Within r2SCAN+rVV10, triclinic InSe₃ (P1) is found to have a B0 of 20 GPa.

Within r²SCAN, tetragonal GaCoLa₂C (P4/mmm) is found to have a B0 of 83 GPa.

Within r²SCAN, RhAuBi2 (P-3m1) is found to have a B0 of 96 GPa.

Within r²SCAN, SrPt4Si12 (Im-3) is found to have a B0 of 135 GPa.

Within r²SCAN, cubic CrMoWV (F4̄3m) is found to have a B0 of 186 GPa.

skutterudite Co₂Ge₃S₃ was studied in r²SCAN, where its B0 equals 119 GPa.

Within r²SCAN, monoclinic NiGeSe (P2₁/c) is found to have a B0 of 109 GPa.

Within r2SCAN+rVV10, Tm2Te5O13 (P-1) is found to have a B0 of 52 GPa.